* amorphous SiO2 with 4.1×10¹⁴ OH/cm², (cyclopentadienyl)indium adsorbed on a full inhibitor layer of (dimethylamino)trimethylsilane (bound by SiMe3(NMe2) + H* → SiC3H9* + C2H7N; 2.8 per nm²), less one molecule per cell,, cell footprint 1.45 nm², gas pressure set to 10 Pa: transition-state theory on optB88-vdW//r2SCAN+rVV10 (remark: not checked against measurements; one patch of a glass that a learned potential made; the slab has a lower form; with estimated vibrations) log10 of the equilibrium site occupancy (fraction of sites) by the intact molecule at 250 °C, neglecting reactions -5.7
* clean Mo(110), 1-hexene adsorbed, cell footprint 1.12 nm², gas pressure set to 10 Pa: transition-state theory on rev-vdW-DF2//r2SCAN+rVV10 (remark: this method missed its lab check on desorption) log10 of the equilibrium site occupancy (fraction of sites) by the intact molecule at 250 °C, neglecting reactions 0.0
* amorphous TiO2 with 4.1×10¹⁴ OH/cm², HfCl4 adsorbed on a full inhibitor layer of (dimethylamino)trimethylsilane (bound by SiMe3(NMe2) + H* → SiC3H9* + C2H7N; 3.4 per nm²), less one molecule per cell,, cell footprint 1.46 nm², gas pressure set to 10 Pa: transition-state theory on HSE06-D3(BJ)//r2SCAN+rVV10 (remark: not checked against measurements; one patch of a glass that a learned potential made; with estimated vibrations) log10 of the equilibrium site occupancy (fraction of sites) by the intact molecule at 250 °C, neglecting reactions 0.0
* amorphous Si3N4 with F and NH surface densities of 4.3 and 4.3 nm⁻², respectively, (cyclopentadienyl)tris(dimethylamido)hafnium adsorbed, cell footprint 1.16 nm², gas pressure set to 10 Pa: transition-state theory on rev-vdW-DF2//r2SCAN+rVV10 (remark: not checked against measurements; one patch of a glass that a learned potential made; the adsorbed molecule has a nearly broken bond; the slab has a lower form) log10 of the equilibrium site occupancy (fraction of sites) by the intact molecule at 250 °C, neglecting reactions -11.1
* clean Pt(111), butylphosphonic acid adsorbed, cell footprint 1.07 nm², gas pressure set to 10 Pa: transition-state theory on r2SCAN+rVV10 (remark: its electronic state is in doubt) log10 of the equilibrium site occupancy (fraction of sites) by the intact molecule at 250 °C, neglecting reactions -0.1
* Ru(0001), with a full layer of H in fcc hollows, H2 adsorbed, 1.01 nm² cell, gas at 10 Pa: transition-state theory on optB88-vdW//r2SCAN+rVV10 (remark: not checked against measurements) log10 of the equilibrium site occupancy (fraction of sites) by the intact molecule at 250 °C, neglecting reactions -6.3
* wurtzite-type CoO(0001) surface with a bridging OH coverage of 5.7 nm⁻² (model of the native oxide of Co), tricarbonyl(trimethylenemethane)ruthenium adsorbed on a full inhibitor layer of acetic acid (bound by AcOH + OH* → C2H3O2* + H2O; 5.7 per nm²), cell footprint 1.40 nm², gas pressure set to 10 Pa: transition-state theory on HSE06-D3(BJ)//r2SCAN+rVV10 (remark: not checked against measurements; with estimated vibrations) log10 of the equilibrium site occupancy (fraction of sites) by the intact molecule at 250 °C, neglecting reactions -10.4
* amorphous HfO2 with 6.7 OH per nm², (cyclopentadienyl)tris(dimethylamido)hafnium adsorbed on a full inhibitor layer of CF3COOH (bound by CF3COOH + OH* → C2O2F3* + H2O; 4.2 per nm²), 1.19 nm² cell, gas at 10 Pa: transition-state theory on rev-vdW-DF2//r2SCAN+rVV10 (remark: not checked against measurements; one patch of a glass that a learned potential made; with estimated vibrations) log10 of the equilibrium site occupancy (fraction of sites) by the intact molecule at 250 °C, neglecting reactions -10.8